First-principles data

Br3 N1 Y2 (No. 12) by SevenNet-l3i5+D3(BJ) (machine-learned potential) -> E_f -2.07 eV atom⁻¹
Mg2RhIn (Cmcm) by DFT-PBEsol -> E_f -0.34 eV atom⁻¹
MnPt4Fe2Co3 (P2/m) by PET-OMat-S (machine-learned potential) -> E_f -0.12 eV atom⁻¹
ordered CaNbSn0.75Ge0.25 (No. 38) by vdW-DF2 (remark: doubtful: it includes the strain energy of another functional's geometry) -> E_f -0.26 eV atom⁻¹
Hf2 Nb2 Zn1 (No. 139) by DFT (LDA) (remark: doubtful: it includes the strain energy of another functional's geometry) -> E_f -0.10 eV atom⁻¹
Nb4 Ru1 Ta5 (No. 123) by MS0 (remark: doubtful: it includes the strain energy of another functional's geometry) -> E_f -0.11 eV atom⁻¹
C1 Ge7 Si4 Sn4 (No. 8) by SG4 -> E_f 0.19 eV atom⁻¹
Hf1 O3 Zr1 (No. 12) by MACE-MPA-0 (machine-learned potential) -> E_f -2.98 eV atom⁻¹
O12 Se3 W1 (No. 148) by DFT-r2SCAN -> E_f -0.75 eV atom⁻¹
Co1 Nb1 Te2 (No. 156), isolated sheet, thickness 1 layer by PET-OMat-S+D3(BJ) (machine-learned potential) -> E_f -0.26 eV atom⁻¹
KNa3Cu4S4 (C2/m) by DFT-r2SCAN -> E_f -0.81 eV atom⁻¹
NaZr2AsTe2 (R-3m) by rMS-RPBEl (remark: doubtful: it includes the strain energy of another functional's geometry) -> E_f -1.09 eV atom⁻¹